DFT results

| Crystal | Symmetry | Method | Remark | Electron effective mass [m₀] |
|---|---|---|---|---|
| Sr4SbBr5 | C2/m | r²SCAN+D3(BJ)-ATM | - | 0.46 |
| Cu4Zn2Si2SeS7 | Pm | DFT (PBEsol) | - | 0.20 |
| Sb4O4SeS | Pm | HSE06+D3(BJ) | - | 0.68 |
| ordered Mg0.5Cd0.25Hg0.25Se | I-4 | DFT (PBEsol) | - | 0.12 |
| CsRbK2OI2 | I4mm | r2SCAN meta-GGA | - | 0.36 |
| magnesium silicon arsenide | Pna2_1 | DFT (PBEsol) | - | 0.38 |
| Cs6OTe2 | Fm-3m | DFT-LDA | - | 0.31 |
| ordered OsSi0.75Ge0.25 | R3 | DFT (PBEsol) | - | 1.45 |
| potassium zinc oxide (K2ZnO2) | I4/mmm | DFT (PBEsol) | - | 0.61 |
| CdHe2SnF6 | Fm-3m | mBJ | - | 0.65 |
| ordered MgZnSn0.5Si0.5O4 | C2/m | r²SCAN+rVV10 | - | 0.31 |
| ordered Cs0.5K0.5PO2 | C2 | DFT-LDA | - | 1.08 |
| LuIn3C6N12 | R3 | r2SCAN meta-GGA | - | 0.93 |
| ordered NaLaS0.5Se1.5 | P3m1 | vdW-DF-cx | - | 0.61 |
| cesium silver titanium selenide (Cs2Ag2TiSe4) | C222 | HSE06 hybrid DFT | - | 0.76 |
| GdGeO | C2/m | DFT (PBEsol) | - | 1.09 |
| ZnZrPbO5 | P-1 | DFT (PBEsol) | - | 0.33 |
| LiScPtSn intermetallic | F-43m | TPSS | - | 1.49 |
| Cs5H4F | C2/m | r2SCAN meta-GGA | doubtful | 0.60 |
| Al2TeSBr2 | P-1 | r²SCAN+D4 | doubtful | 0.47 |
| ordered Rb0.5Na0.5AgSeTe2 | C2 | HSE06 hybrid DFT | doubtful | 0.26 |
| ordered Cd0.2Zn0.8Se0.8Te0.2 | Imm2 | DFT (PBEsol) | - | 0.08 |
| Al7P4As2Sb | R3m | r2SCAN meta-GGA | - | 0.34 |
| Al2PAs | Pmn21 | r²SCAN+D4+SOC | doubtful | 0.32 |
| YScCu2Te4 | P2/m | r²SCAN+D3(BJ)-ATM | - | 0.32 |
| rubidium silver gold selenide (RbAgAu2Se2) | C2/m | DFT-LDA | - | 0.30 |
| Ca4H6BrCl | C2/m | optB88-vdW | doubtful | 0.63 |
| Rb2Li4PSb | Pmm2 | r2SCAN meta-GGA | - | 0.28 |
| AsSCl | P3m1 | MVS | - | 0.43 |
| barium gallium vanadium oxide (Ba2GaVO6) | Fm-3m | DFT (PBEsol) | - | 1.56 |
| ordered CdGe0.5Si0.5AsP | C2 | TASK | - | 0.23 |
| ordered CdS0.2Se0.2Te0.6 | R3m | HISS | - | 0.14 |